Simulation summary

Q: What does r2SCAN give for BaCa2Y6O12 (P-6, hexagonal)?
A: The per cent change in a-axis length for a unit-cell volume change of 1 per cent is 0.38 and the relative change in cell parameter c (%) for a relative volume change of 1% is 0.24.

Task: estimate the HSE06 + spin-orbit coupling result for PbSe (Cmcm, orthorhombic).
Answer: intrinsic σ/τ along the a axis at 600 K 0.0025 ×10¹⁸ per Ω m s, intrinsic σ/τ along the a axis at 900 K 0.082 ×10¹⁸ per Ω m s, undoped conductivity σ along lattice vector b divided by scattering time τ at 600 K 0.0011 ×10¹⁸ per Ω m s, undoped conductivity σ along lattice vector b divided by scattering time τ at 900 K 0.050 ×10¹⁸ per Ω m s, σ_c/τ (undoped, 600 K) 0.0028 ×10¹⁸ per Ω m s and σ_c/τ (undoped, 900 K) 0.092 ×10¹⁸ per Ω m s